Simulation summary

DFT (PBEsol) predicts that Se-substituted polar orthorhombic HfO2 (Pca2_1) with Se on 1.56% of the anion sites (at zero stress, Hf32O63Se supercell without domain walls, tensor axes: 1 long axis, 3 along P (P = 0 in fluorite)) (remark: not checked against measurements) has an elastic constant C44 of 85 GPa, an elastic constant C55 of 89 GPa and an elastic constant C66 of 127 GPa. DFT-LDA predicts that cubic zinc blende ZnO with S replacing 4.17% of the anions (fully relaxed Zn48O46S2 supercell) (remark: not checked against measurements) has an energy relative to the wurtzite phase of 12.4 meV per formula unit. DFT (PBEsol) gives a cluster of 4 tin atoms on a (0001)-oriented 4H-SiC substrate passivated with one H per uppermost Si atom (prior to any reaction with the substrate) (remark: the same calculation in r2SCAN+rVV10 missed its lab check) an energy of the heaped or upright form less the flat-lying form of 0.11 eV. ωB97M-V/SMD//B3LYP-D4 predicts that the aqueous cleavage of the Si-O bond of Si-OH at a corner of the cube Si8O12, whose other corners bear H (a cluster model of SiO2) by HF2⁻ (with 3 extra explicit water molecules and 1 M etchant, via an associative route) (remark: this method missed its lab check) has an electronic energy of the reactant complex relative to the separated reactants of -39.7 kJ/mol, an electronic energy of the first transition state relative to the separated reactants (Si-F forms) of -17.5 kJ/mol, an electronic energy of the first intermediate relative to the separated reactants (adduct) of -36.9 kJ/mol, an electronic energy of the second transition state relative to the separated reactants (2 H transfers) of -10.8 kJ/mol, an electronic energy of the second intermediate relative to the separated reactants (adduct) of -28.1 kJ/mol and an electronic energy of the third transition state relative to the separated reactants (Si-O breaks) of -16.9 kJ/mol. harmonic transition-state theory on RPBE//rev-vdW-DF2 predicts that the reaction Al(C2H5)2(EtCp)* → Al(C2H5)(EtCp)* + C2H5* on Al-terminated NiAl(100) has a log10 of the reaction probability per collision from the gas (300 °C) of -4.6. HISS gives B replacing Si at a Si dangling bond with two C and one N back bonds near the 4H-SiC(11-20)/nitrided SiO2 interface (4H-SiC side, 0.7 Å from interface no. 1) (remark: one site in one model; one charge is only metastable; the same calculation in HSE06 missed its lab check) a transition level above valence band of 4H-SiC (0/-1) of 3.89 eV and a transition level above valence band of 4H-SiC (-1/-2) of 4.37 eV. transition-state theory on r2SCAN+rVV10 predicts that the reaction O-WF5* + AcOH → O-WF4(OAc)* + HF (co-reactant's ligand exchange; following O-H* + WF6 → O-WF5* + HF; the grafted W is bonded to one O of the surface) on α-cristobalite SiO2(101) with 4.9 single silanols per nm² (1.63 nm² cell) (remark: this method missed its lab check on barriers; a lower path may exist; the products lie above the transition state) has a log10 of the rate constant of crossing the barrier in s⁻¹ (from the adsorbed state, 400 °C) of 4.0. DFT (PBEsol) predicts that Al3Ir in #194 (Na3As-type, uniaxial tension along [2-1-10], other stress components relaxed) (remark: the same calculation in r2SCAN missed its lab check; in r2SCAN an instability sets in before the peak) has an ideal tensile strength (first peak of the true stress) of 21.3 GPa. rev-vdW-DF2 gives the band of the less bonded N-H stretch of hydrogen-bonded NH2 bonded to Hf and Si (one mode per cell) at the reacting site before the step N-HfCl3* + NH3 → N-HfCl2(NH2)* + HCl (earlier: HfCl4 binds at N-H and loses Cl as HCl) on β-Si3N4(0001) with surface densities of 6.0 nm⁻² for NH2 and 6.0 nm⁻² for NH (cell area 1.5 nm²) (remark: such values missed their lab check in r2SCAN+rVV10) a harmonic wavenumber of 3364 cm-1. DD-RSH-CAM predicts that substitutional K on the Y site (K_{Y}) in cubic yttrium(III) oxide in #206 (lattice site of multiplicity 8 and Wyckoff letter a, bonded to 6 O, bond lengths averaging 2.28 Å) (remark: the host's gap may be too wide) has a transition level above valence band (+2/+1) of 1.47 eV, a transition level above valence band (+1/0) of 2.00 eV and a transition level below conduction band (+1/0) of 5.08 eV. harmonic transition-state theory on optB88-vdW//rev-vdW-DF2 gives the reaction HCHO* → CH2* + O* on Mo(110) precovered with 4.5 N(CH3)2 per nm² (1.12 nm² cell) (remark: the same calculation in rev-vdW-DF2 missed its lab check on clean surfaces' barriers; the layer rearranges into a higher form than its reference, and a lower one may exist; any barrier to entering the layer is left out) a log10 of the reaction probability per collision from the gas (300 °C, if the layer doesn't block it) of 0.0. rev-vdW-DF2 gives the step in which adsorbed Al(C2H5)3Cl and adsorbed RuCl3 react to give adsorbed Al(C2H5)2Cl and adsorbed Ru(C2H5)Cl3 on Al/Ru-terminated RuAl(110) (remark: this method puts whole depositions too far uphill; a bond is so stretched that an adsorbate may be little more than its pieces) a reaction energy (each species adsorbed separately) of -1.65 eV. ωB97M-V/SMD//B3LYP-D4 gives F⁻ attack on the germanium model cluster Ge(GeH3)(OH)F-GeH3 with Ge–Ge bond rupture in aqueous solution (with 3 extra explicit water molecules and 1 M etchant, via an associative route) (remark: this method missed its lab check) an electronic energy of the reactant complex relative to the separated reactants of -46.2 kJ/mol, an electronic energy of the first transition state relative to the separated reactants (Ge-F forms) of -38.8 kJ/mol, an electronic energy of the first intermediate relative to the separated reactants (adduct) of -57.1 kJ/mol, an electronic energy of the second transition state relative to the separated reactants (Ge-O forms and Ge-Ge breaks) of 56.9 kJ/mol, an electronic energy of the second intermediate relative to the separated reactants (with the bond broken and a new group on the center) of 41.6 kJ/mol and an electronic energy of the third transition state relative to the separated reactants (H transfer) of 57.4 kJ/mol. HSE06 on r2SCAN geometries gives a Zn atom (bonded to 4 O; 3.62 Å from the defect) at interstitial H (charge -1; as a hydroxyl; nearest metals Ga at 2.3 Å, Zn at 2.4 Å, Ga at 2.6 Å, Ga at 2.7 Å and Zn at 2.8 Å) in amorphous Ga-Zn-O with Ga:Zn = 1:2 (remark: such values missed their lab check; a learned potential made the glass; it may ionize in a larger cell; metals trap two of the electrons, and in HSE06 such forms are almost never as stable as charge +1) a quadrupole coupling C_Q of ⁶⁷Zn of 16.2 MHz. harmonic transition-state theory on optB88-vdW//rev-vdW-DF2 predicts that the decomposition of adsorbed SiH3Cl to adsorbed SiH2Cl and adsorbed H on silicon-terminated NiSi2(111) with 15.6 preadsorbed silicon atoms per square nanometer (surface cell area 1.15 nm²) (remark: the same calculation in rev-vdW-DF2 missed its lab check on clean surfaces' barriers) has a log10 of the forward rate constant in s⁻¹ (200 °C) of 3.6, a log10 of the forward rate constant in s⁻¹ (300 °C) of 5.0, a log10 of the forward rate constant in s⁻¹ (400 °C) of 5.9 and a log10 of the reaction probability per collision from the gas (300 °C) of -7.2. PBEsol (partly with r2SCAN force constants) + T-matrix and Boltzmann transport predicts that a Mn substitutional (Mn_{Ge}) in diamond-cubic germanium in #227 (defect conc. 1E20/cm³, zero charge, 3 unpaired e⁻) (remark: the same calculation in r2SCAN missed its lab check; leaves out scattering by the defect's spin or reorientation; from a small supercell, whose images affect the defect strongly; the host's gap nearly or wholly closes in this functional) has a lattice thermal conductivity at 300 K (with only the defect's mass change) of 49.1 W/(m K) and a lattice thermal conductivity at 300 K (with only the defect's force-constant change) of 23.3 W/(m K). HSE06 hybrid DFT predicts that substitutional Ta on the Al site (Ta_{Al}) in α-aluminium oxide (charge -3, spin 1/2, about C1 symmetry, nucleus: Al with 6 O at 1.86 to 2.07 Å, 3.59 Å from the atom with the most spin) (remark: this charge is never the stable one; the isotropic part lacks core polarization) has a principal ²⁷Al hyperfine value (smallest in size) of 11.3 MHz, a principal ²⁷Al hyperfine value (middle in size) of 11.7 MHz and a principal ²⁷Al hyperfine value (largest in size) of 14.1 MHz. harmonic transition-state theory on RPBE//rev-vdW-DF2 predicts that the reaction SiH4* → SiH3* + H* on Rh(111) precovered with 11.9 F per nm² (1.01 nm² cell) (remark: an adsorbed state may be short-lived) has a log10 of the backward rate constant in s⁻¹ (300 °C, per site at unit coverages) of 10.8. rev-vdW-DF2 predicts that CCCHCC adsorbed on the Al/Cu-terminated (101) surface of θ-CuAl2 has a net Bader charge on the adsorbate of -3.50 e, a work function change on adsorption (one adsorbate per 1.41 nm²) of -0.12 eV and a highest harmonic wavenumber of the adsorbate of 3092 cm-1. r2SCAN meta-GGA gives an O atom (bonded to 1 In, 2 Ga and 1 Zn at 1.90 to 2.39 Å) in amorphous In-Ga-Zn oxide (In:Ga:Zn = 1:4:1) (defect-free, quenched sample 8) (remark: such values missed their lab check; a learned potential made the glass) a quadrupole coupling C_Q of ¹⁷O of -3.83 MHz and a field-gradient asymmetry η of 0.85. r2SCAN meta-GGA gives an O atom (bonded to 4 Zn; 3.45 Å from the defect) at an O vacancy (charge +2; the missing O was bonded to 2 In and 2 Zn; nearest metals In at 2.3 Å, In at 2.6 Å, Zn at 2.7 Å, Zn at 3.0 Å and Zn at 3.1 Å) in amorphous In-Ga-Zn-O (In:Ga:Zn = 2:1:3) (remark: not checked against measurements; a learned potential made the glass; without the cell's charged background, about 0.2 eV higher per unit of positive charge; with the core hole its sign may differ) an initial-state O 1s binding-energy shift (relative to its element's mean in the defect-free film) of 0.53 eV and an initial-state O 1s binding-energy shift (relative to the same atom without the defect) of 0.06 eV. PBE0-D3(BJ)/SMD//B3LYP-D4 predicts that the aqueous cleavage of the Si-Si bond of SiH(OSiH3)2-SiH3 (a cluster model of silicon's native oxide) by water (helped by H3PO4) (with 3 extra explicit water molecules and 1 M etchant, via an associative route) (remark: this method missed its lab check; the change with temperature is unreliable) has a log10 of the Eyring rate per bond in s⁻¹ (80 °C, 1 mol/L of etchant) of -4.7 and a log10 of the Eyring rate per bond in s⁻¹ (160 °C, 1 mol/L of etchant) of -3.4. HSE06 hybrid DFT predicts that substitutional Zr on the Ga site neighboring substitutional Li on the Ga site (Zr_{Ga}–Li_{Ga}) in β-gallia (charge +1, spin 1, on the Ga site with 4 O at a mean 1.84 Å and the Ga site with 6 O at a mean 2.00 Å, about C1 symmetry, nucleus: Ga with 4 O at 1.81 to 1.89 Å, 3.54 Å from the atom with the most spin) (remark: the isotropic part lacks core polarization) has a principal ⁶⁹Ga hyperfine value (smallest in size) of -39.1 MHz, a principal ⁶⁹Ga hyperfine value (middle in size) of -40.7 MHz and a principal ⁶⁹Ga hyperfine value (largest in size) of -41.6 MHz. HSE06 hybrid DFT gives an N dangling bond (backed by two Si) near the interface of Si3N4 on the polar faces of Al0.25Ga0.75N (1.8 Å into the amorphous Si3N4 from interface 2, the N face, (000-1), of Al0.25Ga0.75N against Si3N4, total charge 0, reaction: N• + H2 → N-H + H) (remark: one path at one site in one model; the dangling bond's spin starts on another atom; not checked against measurements) a reaction energy from separated reactants to separated products of -0.22 eV. B3LYP-D4/C-PCM predicts that the 1st TS for Ta-O cleavage with HF2⁻(aq) as the etching species and the TaO(OH)2-OTaO(OH)2 cluster standing in for Ta2O5 (6 further explicit waters, etchant at 1 mol/L, a path on which the metal first binds the new group; at this point: Ta-F forms) has a Ta-O distance (bond to the leaving group) of 1.957 Å, a magnitude of the imaginary frequency of 102 cm-1, a Ta-F distance (forming bond) of 3.025 Å and an angle between the forming bond and the bond to the leaving group of 76 degrees. r2SCAN meta-GGA predicts that Ni on Al's site in rhombohedral LaAlO3 in R-3c (charge +1) (remark: such values missed their lab check) has an initial-state O 1s binding-energy shift from the perfect crystal (mean over 6 atoms 1.9 Å from the defect's centre) of 0.88 eV. rev-vdW-DF2 predicts that adsorbed CH3N(CH3)CH2CHCH2 on Al-terminated Ni2Al3(10-11) (remark: this method missed its lab check on binding energies) has a harmonic free energy of adsorption at 10 Pa (200 °C) of -1.07 eV, a harmonic free energy of adsorption at 10 Pa (300 °C) of -0.75 eV and a harmonic free energy of adsorption at 10 Pa (400 °C) of -0.44 eV. PBEsol on HSE06 geometries predicts that interstitial H (charge -1; 3.5 Å into the amorphous HfO2 from the interface; nearest its centre are H at 0.0 Å, Hf at 1.9 Å and Hf at 2.0 Å) in a stack of amorphous HfO2 on amorphous Al2O3 (remark: atoms' shifts narrowly missed their lab check; one small model of the interface; includes a wider rearrangement of the stack) has an initial-state Hf 4f binding-energy shift caused by the defect (one atom 1.9 Å from the defect's centre) of -0.41 eV, an initial-state Hf 4f binding-energy shift caused by the defect (one atom 2.0 Å from the defect's centre) of -0.43 eV, an initial-state O 1s binding-energy shift caused by the defect (one atom 2.2 Å from the defect's centre) of -0.27 eV, an initial-state O 1s binding-energy shift caused by the defect (one atom 2.3 Å from the defect's centre, the lower in value of 2 sorts there) of -0.26 eV, an initial-state O 1s binding-energy shift caused by the defect (one atom 2.3 Å from the defect's centre, the higher in value of 2 sorts there) of 0.07 eV and an initial-state O 1s binding-energy shift caused by the defect (one atom 2.4 Å from the defect's centre) of -0.19 eV. ωB97M-V/SMD//B3LYP-D4 with no outer waters gives the neutral complex [Ge(C4H4O6)(H2O)] in water (distorted trigonal pyramidal, singlet, ligand bound by 1 alcohol O and 1 carboxyl O, protonated at alcohol O and carboxyl O; ligand, in any protonation state: L-tartrate) an intrinsic atomic orbital charge on Ge of 0.94 e, an intrinsic atomic orbital charge on the L-tartrate ligand of -1.10 e, an intrinsic atomic orbital charge on the water ligand of 0.16 e and an intrinsic atomic orbital charge on the most positive H of 0.437 e. r2SCAN+rVV10 gives a surface Ag atom (bonded to 9 Ag, and to Cl of the adsorbate; level with the adsorbate-free surface's top heavy atom; one of 3 alike) beside the adsorbed product of the step TiCl4 → TiCl3* + Cl* on bare (111)-oriented silver surface (adsorbate coverage of 0.87 per nm²) (remark: the product may have lower forms) a shortest bond length Ag-Ag of 2.84 Å, a longest bond length Ag-Ag of 3.01 Å and a bond length Ag-Cl (to the adsorbate) of 2.65 Å. ωB97M-V/SMD//B3LYP-D4 predicts that the TaO(OH)2-NHTaO(OH)2 + HF reaction in water (Ta–N cleavage, cluster model of an oxidized Ta nitride surface) (3 extra explicit H2O, [etchant] = 1 M, incoming ligand coordinates to the metal first) (remark: this method missed its lab check; includes the metal's uptake of water; the metal may hold too few waters; forms with a further bridge, which can be much lower, were left out) has a Gibbs energy of the reactant complex relative to the separated reactants (25 °C) of -104.9 kJ/mol, a Gibbs energy of the first transition state relative to the separated reactants (Ta-F forms and H transfer, 25 °C) of -93.2 kJ/mol, a Gibbs energy of the intermediate relative to the separated reactants (with the bond whole and a new group other than water on the metal, 25 °C) of -159.5 kJ/mol and a Gibbs energy of the second transition state relative to the separated reactants (Ta-N breaks and H transfer, 25 °C) of -107.8 kJ/mol. r2SCAN + transition-state theory gives a-In-Ga-Zn-O (In:Ga:Zn = 2:2:1) containing an H_i defect (remark: a learned potential made the glass; the activation energy is too high, to judge by measurements) a standard deviation over samples of the activation energy of the defect's diffusivity (charge +1, 100 to 400 °C) of 0.11 eV.